compound	symmetry	method	remark	mixing enthalpy with respect to P-1 PbHfSe<sub>3</sub> and P-1 PbTiSe<sub>3</sub> [meV per atom]
Pb2HfTiSe6	P-1	AM05	doubtful: it includes the strain energy of another functional's geometry	7.258